TaNiAl2 (I-4m2); MACE-MPA-0 (machine-learned potential) (remark: without LO-TO splitting); top zone-centre optical mode: 341 cm^-1
AlB7P8 (P-6m2); GFN1-xTB (tight binding); volume per atom: 17.2 Å³/atom